DFT results

compound & symmetry & system & method & remark & result \\
\hline
MgSc2S4 & Fd-3m & interstitial S & r2SCAN with HSE06 band edges & - & unpaired-spin count for q = +2 0.00; unpaired-spin count for q = +1 1; unpaired-spin count for q = 0 0.00; unpaired-spin count for q = -2 0.00 \\
nickel (Ni) & P63/mmc & (10-10) facet, Ni-terminated, with 2 Ni beneath & DFT (r2SCAN) & - & atom-projected moment m of the Ni atoms closest to the surface 0.85 μ_B \\
Ag2CdGeTe2Se2 & Fmm2 & Te vacancy, in the growth that favours it most & r2SCAN+rVV10 with HSE06 band edges & further charges may be stable & E_f(q = 0, E_F = E_VBM) 1.45 eV \\
NiVF6 & P-1 & neutral Ni vacancy (Vac(Ni)), Ni-rich & r2SCAN+U & - & formation energy 4.10 eV \\